First-principles data

Mg2La3Ag in C2/m, point defect Hf(La) (next to 4 Ag, 6 La and 4 Mg), sublattice concentration 1/12 / AM05 / density of states within about 0.4 eV of the Fermi energy 1.089 states/eV per atom
In10Sn4Bi in I4/m / BLYP (remark: doubtful: it relaxed to a cell whose proportions differ from the given one's by over 8%) / density of states within about 0.4 eV of the Fermi energy 0.480 states/eV per atom
Y2Ni4CuAs3 in P-4m2, neutral point defect Y(i), cell size N_atoms = 30 / MS1 / density of states within about 0.4 eV of the Fermi energy 0.464 states/eV per atom
Fe4Al3B2 in P4/mmm, point defect Pt(Fe) (14-fold site), sublattice concentration 1/16 / LDA / density of states within about 0.4 eV of the Fermi energy 0.455 states/eV per atom
La8Au6LiCu in Fmm2 / r2SCAN / density of states within about 0.4 eV of the Fermi energy 0.846 states/eV per atom / excess enthalpy over a mechanical mixture of Pmm2 La4Au3Cu and Pmm2 La4Au3Li -0.608 meV/atom
Ti4IrCo in P4/mmm, point defect Hf(Ti) (next to 4 Co, 1 Ir and 9 Ti), sublattice concentration 1/16 / HSE06 / density of states within about 0.4 eV of the Fermi energy 0.495 states/eV per atom / spin polarization near EF 4.44 % / net μ_spin per cell 2.558 μB / maximum site-projected spin moment 1.633 μB
FeAl3Si2 in I4cm, neutral point defect V(Fe), cell size N_atoms = 24 / r²SCAN+rVV10 / density of states within about 0.4 eV of the Fermi energy 0.316 states/eV per atom
Ru6NiCu2Al5 in P4mm, point defect Fe(Ru) (site 3 of 6), 8.33% Fe doping / PBEsol / density of states within about 0.4 eV of the Fermi energy 0.946 states/eV per atom / spin polarization near EF -6.35 % / net μ_spin per cell 1.942 μB / maximum site-projected spin moment 1.168 μB
ScPdSn in P-62m / WC / density of states within about 0.4 eV of the Fermi energy 0.427 states/eV per atom
In4N2PAs in P3m1, neutral point defect V(In) (next to 3 N), cell size N_atoms = 32 / LDA / density of states within about 0.4 eV of the Fermi energy 0.306 states/eV per atom
CuFeSb in R-3m, Mo substituting for Fe, 1 in 8 / HSE06 / density of states within about 0.4 eV of the Fermi energy 0.321 states/eV per atom / spin polarization near EF -16.07 % / net μ_spin per cell 17.97 μB / maximum site-projected spin moment 2.878 μB
corundum-type V2O3 in R-3c, Pt substituting for V, 1 in 16 / HSE06 / density of states within about 0.4 eV of the Fermi energy 0.214 states/eV per atom / spin polarization near EF 61.90 % / net μ_spin per cell 27 μB / maximum site-projected spin moment 1.657 μB
Y2Pt4Ga3Si in P-4m2 / r2SCAN / density of states within about 0.4 eV of the Fermi energy 0.406 states/eV per atom
InCoTiS3 in P21/m, neutral point defect S(i), cell size N_atoms = 36 / r2SCAN / density of states within about 0.4 eV of the Fermi energy 0.303 states/eV per atom / spin polarization near EF -23.76 % / net μ_spin per cell 9.641 μB / maximum site-projected spin moment 1.762 μB
Zr2C in C2/m, F substituting for C, 1 in 12 / HSE06 / density of states within about 0.4 eV of the Fermi energy 0.498 states/eV per atom
TaNb2WP4 in Pmm2, neutral point defect N(i), cell size N_atoms = 32 / HSE12 (remark: doubtful: the average over energy may be far from the value at the Fermi level itself, and can even change the other way) / density of states within about 0.4 eV of the Fermi energy 0.243 states/eV per atom
Fe3O4 in Amm2, point defect Ga(Fe) (site 1 of 2), sublattice concentration 1/18 / LDA+U / density of states within about 0.4 eV of the Fermi energy 0.109 states/eV per atom / spin polarization near EF -36.84 % / net μ_spin per cell 4.991 μB / maximum site-projected spin moment 4.026 μB
La4YSe5 in I4/mmm / mBEEF / density of states within about 0.4 eV of the Fermi energy 0.605 states/eV per atom
BaSrSi4 in P2/m / r2SCAN / density of states within about 0.4 eV of the Fermi energy 0.218 states/eV per atom / isotropic shear modulus μ (Hill approximation) 42.08 GPa / VRH-averaged elastic modulus E 101.9 GPa / excess enthalpy over a mechanical mixture of P-3m1 BaSi2 and P-3m1 SrSi2 5.074 meV/atom / Poisson's ratio νH in the Hill approximation 0.210 / longitudinal sound velocity vl (polycrystalline) 5.495 km s⁻¹
TiMo3C2N2 in P3m1 / BEEF-vdW / density of states within about 0.4 eV of the Fermi energy 0.381 states/eV per atom / spin polarization near EF -3.55 % / maximum site-projected spin moment 0.502 μB
Co2HfSi2 in I4/mmm, point defect La(Hf), sublattice concentration 1/5 / AM05 / density of states within about 0.4 eV of the Fermi energy 0.614 states/eV per atom
Au4In3Sn3Sb2 in Cm, neutral point defect V(Au) (next to 5 In and 3 Sb), cell size N_atoms = 36 / vdW-DF-C09 / density of states within about 0.4 eV of the Fermi energy 0.413 states/eV per atom
Ru3RhPt in P3m1, point defect Pd(Rh) (next to 6 Rh and 6 Ru), 16.7% Pd doping / r²SCAN+D3(BJ)-ATM / density of states within about 0.4 eV of the Fermi energy 1.049 states/eV per atom
MgNbZn2 in P4/mmm, neutral Zn vacancy, 32-atom cell / r2SCAN / density of states within about 0.4 eV of the Fermi energy 0.343 states/eV per atom